Calculated properties

monoclinic Ba₃Sb₂P₄ in No. 15
functional: hybrid DFT (HSE06)
computed minimum direct band gap: 0.926 eV

monoclinic C₅H₃Cl₂HgI₂P in No. 15
functional: HSE06+D3(BJ)
computed minimum direct band gap: 3.146 eV

trigonal LiIrSe₂ in No. 164, pressurized to 4 GPa
functional: SCAN+rVV10
computed minimum direct band gap: 1.223 eV

NbOBrI2 in C2/m
functional: HSE06+D3
computed minimum direct band gap: 1.512 eV